First-principles data

amorphous GaZnO_x (Ga/Zn = 2/1), O atom (bonded to 1 Ga and 2 Zn; 3.07 Å from the defect) at an O vacancy holding one H (charge +1; as H on metal; the missing O was bonded to 2 Ga and 1 Zn; nearest metals Ga at 1.8 Å, Zn at 2.0 Å, Ga at 2.5 Å, Zn at 3.1 Å and Ga at 3.3 Å) / LAK on r2SCAN geometries (remark: such values missed their lab check; a learned potential made the glass) / ¹⁷O QCC (C_Q): 4.89 MHz
amorphous HfO₂ surface with an OH density of 6.7 nm⁻², reaction O-H* + Hf(MeCp)2Me(OMe) → O-Hf(MeCp)2Me* + MeOH (Hf(MeCp)2Me(OMe) = methoxo(methyl)bis(methylcyclopentadienyl)hafnium), simulation cell cross-section 1.19 nm² / r2SCAN+rVV10 (remark: one patch of a glass that a learned potential made) / H–O separation at the saddle point for the bond that forms: 1.02 Å / Hf–O separation at the saddle point for the bond that forms: 2.08 Å / O–H separation at the saddle point for the bond that breaks: 1.53 Å / Hf–O separation at the saddle point for the bond that breaks: 3.02 Å / lower bound for the imaginary normal-mode frequency of the first-order saddle point: 30 1/cm / zero-point energy correction to the transition-state energy relative to the separated reactants: 0.10 eV
dissociative electron ionisation of an isolated C₂F₅CN molecule into CF₂CN⁺, neutral CF₃ and 2 outgoing electrons, parent molecule: pentafluoropropionitrile / r2SCAN-D4//ωB97X-D3(BJ) / 0 K thermochemical threshold energy: 12.85 eV
amorphous InZnO_x (In/Zn = 1/3), O atom (bonded to 1 In and 2 Zn; 2.68 Å from the defect) at an O vacancy holding one H (charge -1; as H on metal; the missing O was bonded to 2 In and 2 Zn; nearest metals Zn at 1.8 Å, In at 2.0 Å, In at 2.3 Å, Zn at 2.4 Å and Zn at 3.3 Å) / DFT (r2SCAN) (remark: such values missed their lab check; a learned potential made the glass; it may ionize in a larger cell; metals trap two of the electrons, and in HSE06 such forms are almost never as stable as charge +1) / ¹⁷O QCC (C_Q): 4.38 MHz / quadrupolar asymmetry parameter η_Q: 0.20
*N₂H₄ → *NH₂NH + *H on Mo(110) predosed with bromine to 3.6 atoms nm⁻², cell cross-section 1.12 nm^2 / r2SCAN+rVV10//rev-vdW-DF2 (remark: the same calculation in rev-vdW-DF2 missed its lab check on clean surfaces' barriers) / reaction barrier measured from the adsorbed reactant: 0.66 eV / reverse barrier height, E_b,rev, from products at infinite separation on the surface: 1.76 eV / ΔΔE_TS (covered − clean, each vs. gas phase): 0.08 eV
reduced-density amorphous InGaZnO₄ (ρ = 5.24 g cm⁻³), O atom (bonded to 1 In, 2 Ga and 1 Zn; to 2 Ga and 1 Zn without the defect; 2.51 Å from the defect) at interstitial H (charge -1; as H on metal; nearest metals Ga at 1.6 Å, Zn at 2.4 Å, Zn at 2.4 Å, Zn at 2.8 Å and In at 3.0 Å) / DFT (r2SCAN) (remark: such values missed their lab check; a learned potential made the glass; usually not the lowest form at this charge; the sign means little, as η is near 1) / ¹⁷O QCC (C_Q): -2.76 MHz / quadrupolar asymmetry parameter η_Q: 0.92
amorphous Si₃N₄ surface with 4.3 NH₂ nm⁻² and 4.3 NH nm⁻², butanal adsorbed, simulation cell cross-section 1.16 nm² / ωB97M-V//r2SCAN+rVV10 (remark: not checked against measurements; one patch of a glass that a learned potential made; the slab has a lower form) / E_ads of the molecule (negative = bound): -0.75 eV
a free-standing (111) film of 5 cation layers cut from polar orthorhombic (Pca21) Hf0.5Zr0.5O2, polar axis c, Hf and Zr in alternate planes, with 4 H2O taken up on each face and 1 × (H⁺ taken off on the positive face and H⁺ added on the negative face) per 45 Å² cell / PBEsol on r2SCAN+rVV10 geometries (remark: not checked against measurements; some molecules are loosely bound and turn easily; sensitive to the arrangement of H) / vacuum level (VL) offset of the +P face with respect to the −P face: 0.64 eV
bare anatase TiO2(101), ordered monolayer of the thiol C12H23F3S (R-SH → RS* + H*, R = 12,12,12-trifluorododecyl, H* on a surface anion), 3.88 molecules per nm², 3 per cell / optB88-vdW on rev-vdW-DF2 geometries (remark: this kind of calculation missed its lab check; such changes were mostly too negative; protons moved, so the layer isn't quite the equation's product) / ΔWF upon coating (vacuum-level offset, band bending not included): 0.28 eV
gas-phase dissociative electron attachment e⁻ + SiMe2(NH2)2 → SiMe2(NH2)⁻ + NH2 / CCSD(T)//ωB97X-D3(BJ) (remark: not checked against measurements) / 0 K thermochemical threshold energy: 3.87 eV
wurtzite AlN with Mg on 4.17% of the cation sites and Hf on 4.17% of the cation sites, stress-free, one quasi-random Al44Mg2Hf2N48 cell, lowest unconstrained path found for polarization reversal in 48 formula units / r2SCAN+rVV10 / V/N_cation at the transition state: 21.66 Å3 / c/a ratio at the saddle point: 1.607 / calculated band-gap energy (at the transition state): 4.04 eV
beta-SiC, substitutional Au on the Si site, charge-neutral, N↑ − N↓ = 3 / PBEsol (partly with r2SCAN force constants) + T-matrix (remark: not checked against measurements; leaves out scattering by the defect's spin or reorientation; from a small supercell, whose images affect the defect strongly) / ν_res for phonon scattering: 2.9 THz
Sb(NMe2)3 adsorbed on α-cristobalite SiO2(101) with 4.9 single silanols per nm², coverage 0.61 per nm², intact / RPBE-D3//r2SCAN+rVV10 (remark: the same calculation in r2SCAN+rVV10 missed its lab check; at best metastable, as a reacted form is lower in r2SCAN+rVV10) / E_ads (negative for stable adsorption): -1.06 eV
bare CoSi2(111), ending in a Si-Co-Si trilayer, Sn atom (bonded to 4 N, and to Co and Si of the surface) of intact adsorbed Sn(NMe2)4, coverage 0.91 per nm² / RPBE ΔSCF on r2SCAN+rVV10 geometries (remark: its lab check passed, but had no case like this; partly dissociated, with a bond stretched by over 18%; its calibration, in a metal, may not carry over; at best metastable, as a reacted form is lower) / tin 3d5/2 electron binding energy below the Fermi level after calibration against a single experimental peak: 486.04 eV
gas-phase dissociative electron attachment e⁻ + ZrCl(OMe)2 → ZrCl(OMe)⁻ + OCH3 / CCSD(T)//ωB97X-D3(BJ) (remark: not checked against measurements) / 0 K thermochemical threshold energy: 4.19 eV
MgO [Fm-3m], Pb on Mg's site / DD-RSH-CAM (remark: a charge may not be stable) / emission bandwidth at 300 K for hole capture by a center of charge +1: 0.85 eV
wurtzite AlN [P63mc], C on N's site next to Si on Al's site, in its lowest form at each charge / hybrid DFT (HSE06) (remark: not checked against measurements) / V_rel (q = 0): 0.1 Å3 / rate of change of formation energy with (001) in-plane biaxial tensile strain at charge 0: 0 meV/% / strain derivative of the defect formation energy for uniaxial stress along [100] (tensile strain positive), charge state 0, minimum over defect orientations: -3 meV/% / strain sensitivity of the defect formation energy under [100] uniaxial tensile stress, signed maximum over orientations (q = 0): 6 meV/%
adsorbed AlCl₃ on bare Ru(0001), intact molecule, surface coverage 0.99 nm^-2 / vdW-DF2 (remark: the same calculation in r2SCAN+rVV10 missed its lab check; at best metastable, as a reacted form is lower in r2SCAN+rVV10) / binding energy relative to ½ Al₂Cl₆ (negative = more stable than ½ Al₂Cl₆): -1.04 eV
t-ZrO₂:Al (P42/nmc) with 6.25% Al on the cation sublattice and 1.56% charge-compensating V_O on the O sublattice, Zr₃₀Al₂O₆₃ SQS supercell, one configuration, matched to the polar phase's (001) plane at -1% biaxial strain, own lowest-energy orientation / DFT (PBEsol) (remark: not checked against measurements) / shortest lattice parameter of the pseudocubic cell: 4.983 Å / middle pseudocubic lattice parameter: 5.075 Å / longest cell edge in the pseudocubic setting: 5.188 Å
unimolecular gas-phase decomposition of Cu(OH) to Cu + OH / r2SCAN-D4//ωB97X-D3(BJ) (remark: not checked against measurements) / BDE at 0 K: 3.15 eV
Lu/Ta co-doped tetragonal HfO₂ (P42/nmc) with 6.25% Lu and 6.25% Ta on the cation sites, no applied stress, one SQS realization with cell contents Hf₂₈Lu₂Ta₂O₆₄ / hybrid DFT (HSE06) (remark: the same calculation in r2SCAN+rVV10 missed its lab check; the tetragonal cell is distorted, and is tetragonal only on average; functionals disagree widely) / mean static k value at fixed strain: 41.2 / lowest principal low-frequency permittivity at constant strain, electronic plus ionic: 19.0 / median principal value of the static relative permittivity tensor, constant strain: 46.6 / maximum principal value of the clamped static dielectric tensor (constant strain): 58.0
Si(110) slab with one H adsorbed on each Si atom of the top layer, reaction Si-H* + MoO2Cl2 → Si-MoO2Cl* + HCl, simulation cell cross-section 1.25 nm² / optB88-vdW//r2SCAN+rVV10 (remark: not checked against measurements; the product isn't quite the equation's) / net reaction energy with reactants and products at infinite separation: 0.74 eV
amorphous Al₂O₃ on an amorphous InGaZnO₄ substrate, O atom (bonded to 3 Al at 1.79 to 1.82 Å; 4.4 Å from the defect's centre; 0.8 Å into the amorphous Al2O3 from the interface) at an O vacancy (charge 0; 5.1 Å into the amorphous Al2O3 from the interface) in a stack / r2SCAN ΔSCF on HSE06 geometries (remark: atoms' shifts narrowly missed their lab check; one small model of the interface; the band offset between the layers probably has the wrong sign) / O 1s XPS peak shift toward higher binding energy from the average position inside the amorphous InGaZnO₄ before the defect is introduced: 0.64 eV
gaseous CF2Cl2, name: dichlorodifluoromethane / r2SCAN-D4//ωB97X-D3(BJ) / adiabatic ionization energy (AIE): 11.30 eV